Calculated properties

With ωB97M-V/SMD//B3LYP-D4, we obtain for the first intermediate species in the mechanism by which HF2⁻ splits the Ta–O linkage of TaO(OH)2–OTaO(OH)2 (a molecular cluster model of Ta2O5) in water (1 further explicit water, etchant at 1 mol/L, a path on which the metal first binds the new group; at this point: with the bond whole and a new group other than water on the metal) a Ta-O Wiberg bond order (bond to the leaving group) of 0.98, an intrinsic atomic orbital partial charge on the central tantalum atom of 2.08 e, a charge of the departing O atom in the intrinsic atomic orbital basis of -0.82 e and a Wiberg bond order of the new Ta–F bond of 0.62.